With HISS+SOC, we obtain for an ultrathin sheet of YHBrI [P3̄m1] (2-layer slab) a computed Eg (direct) of 4.461 eV and a hole conductivity effective mass (directional harmonic mean) of 0.797 mₑ.

Calculations on Ga₂MgSe₂Te₂ [C2] with PBEsol yield a K0 of 33 GPa.

With PBEsol, we obtain for RhCa₈ [Fm3̄m] a lowest optical phonon frequency at Γ (imaginary shown as negative) of 63.02 cm^-1.

Calculations on In₂Sb₄S₈ClF [Cm] with rev-vdW-DF2 yield a hole conductivity effective mass (directional harmonic mean) of 0.739 mₑ and an enthalpy of mixing ΔH_mix from the C2/m end members InSb₂S₄F and InSb₂S₄Cl of 3.618 meV/atom.

Calculations on AgCeGe(112̄0) surface [P6₃mc] (9.0 Å slab) with PBEsol+D3(BJ) (remark: doubtful) yield a net spin moment of 0.33 μB per atom.

Calculations on As_Sn in SnIrSe [P2₁/c] (1 out of 12) with PET-OMAD-S (machine-learned potential) yield a substitution energy of 0.27 eV.

Calculations on Sn_Ge (site 2 of 7) in Y₄Ge₇ [P2₁] (1 out of 28) with r2SCAN (remark: doubtful: the cells may differ in a second way, such as a distortion that only some of them made, so their differences needn't come from the stated change) yield a substitution energy of 0.37 eV.

With HSE06, we obtain for Fe_Mn (8-fold site) in Mn₂VSe₃ [Pm] (1 out of 8) a computed largest gap near EF of 0.282 eV, a computed occupied-unoccupied gap of 0.282 eV, a total magnetic moment per cell of 1 μB and a maximum site-projected spin moment of 4.144 μB.

With PET-OMat-S (machine-learned potential), we obtain for a neutral N vacancy (next to 4 In) in In4Al2N5As [Cm] (36-atom cell, from the pure elements) an E_form of 1.06 eV.

With r2SCAN, we obtain for PdRu₄Si₅(101) surface [P4/mmm] (11.4 Å slab) a surface energy σ of 2.20 J m-2.

With HSE06, we obtain for GaTlO₂ [Ima2] a computed VBM–CBM gap of 3.34 eV.

Calculations on Al₃MnY₃Si₂ [P6̄2m] with MS2 yield a net spin moment of 0.25 μB per atom.

With DD-r²SCANH, we obtain for V_Al⁰ (site 2 of 4) in ordered Sc₀.₂₅Ga₀.₁₂₅Al₀.₆₂₅N [Cm] (64-atom host supercell) (remark: doubtful) a computed largest gap near EF of 2.131 eV.

Calculations on Sn substituting for Mg in MgZrRuRh [P4mm] (1 in 8) with PBEsol yield a DOS within ~0.4 eV of EF of 0.422 states/eV per atom.

Calculations on ordered Hf₀.₂Ti₀.₈C [C2/m] with HSE06 (remark: doubtful: it includes the strain energy of another functional's geometry) yield an enthalpy of formation of -0.99 eV atom⁻¹.

Calculations on Bi₂Ni(110) surface [Pa3̄] (9.2 Å slab) with HISS yield a DOS within ~0.2 eV of EF of 0.387 states/eV per atom.

Calculations on PbGe₄ [Imm2] with r2SCAN yield an average volume per atom of 26.1 Å3/atom.

With PBEsol, we obtain for V_Si⁰ (site 6 of 6) in ordered Sn₀.₁Ge₀.₃Si₀.₆ [Imm2] (30-atom host supercell) (remark: doubtful: a label or description may not fit the structure that was computed) a computed occupied-unoccupied gap of 0.000 eV.

With r2SCAN, we obtain for AuKBr₃ [C2/m] an average volume per atom of 32.9 Å3/atom.

With rVV10, we obtain for Nb_Ta (next to 6 Se) in ordered TaWSe₃.₅Te₀.₅ [Pm] (12.5% Nb doping) a DOS within ~0.4 eV of EF of 0.506 states/eV per atom.

With HSE06, we obtain for the (100) surface of TaNb2Mo5 [I4/mmm] (4.5 Å film) a workfunction of 4.49 eV.

With HSEsol+SOC, we obtain for IrLa₃(100) surface [Pnma] (11.0 Å slab) (remark: doubtful: it includes the strain energy of another functional's geometry) a surface energy σ of 1.06 J m-2.

With PET-MAD-S 1.6 (machine-learned potential), we obtain for In3Te2 [R-3m] a K0 of 31 GPa.

Calculations on PtRbO₆I [P312] with HSE06 yield a computed VBM–CBM gap of 3.96 eV.